C54 TiGe2 was studied in LDA (remark: doubtful: it includes the strain energy of another functional's geometry), where its formation energy per atom equals -0.53 eV/atom. Within r²SCAN+rVV10, Na3LiPtO4 (sodium lithium platinum oxide) [Cm] is found to have a formation energy per atom of -1.34 eV/atom. the Ru-Co-Rh compound RuCo4Rh4 [Cm] was studied in PBEsol, where its formation energy per atom equals 0.09 eV/atom. Within MACE-MPA-0 (machine-learned potential), the Y-Sc-Ni-Zn compound Y5ScNi2Zn4 [C2/m] is found to have a formation energy per atom of -0.36 eV/atom. Within r2SCAN, HfMo2N3 [P6322] is found to have a formation energy per atom of -0.87 eV/atom. Within PET-MAD-S 1.6 (machine-learned potential), LaTl5Te4 [C2/m] is found to have a formation energy per atom of -0.76 eV/atom. Within r²SCAN+D3(BJ), Zr3S3Se2Te [P3m1] is found to have a formation energy per atom of -1.63 eV/atom. La2VAsO8 [I-4m2] was studied in PBEsol, where its formation energy per atom equals -2.71 eV/atom. Y2Pd6B (yttrium palladium boride) [R-3m] was studied in PET-MAD-S 1.6 (machine-learned potential) (remark: doubtful), where its formation energy per atom equals -0.85 eV/atom. Within r²SCAN+D3(BJ), WMoS2Te2 [P2/m] is found to have a formation energy per atom of -0.54 eV/atom. the Ca-Mg-Au compound CaMgAu5 [I-4m2] was studied in r²SCAN+D3(BJ)-ATM+SOC, where its formation energy per atom equals -0.58 eV/atom. the Mn-Rh-Pt compound Mn3Rh2Pt [P-3m1] was studied in PBEsol, where its formation energy per atom equals -0.13 eV/atom. Within MACE-MPA-0 (machine-learned potential), TiRu4Ge3 [I4/mmm] is found to have a formation energy per atom of -0.46 eV/atom. Mg4Ga2N [I41/amd] was studied in r2SCAN, where its formation energy per atom equals -0.43 eV/atom. the Co-Ag-Ti-Al compound CoAg3Ti2Al2 [C222] was studied in MACE-MPA-0 (machine-learned potential), where its formation energy per atom equals -0.04 eV/atom. Hf2WAl2Ga [C2/m] was studied in r2SCAN, where its formation energy per atom equals -0.40 eV/atom.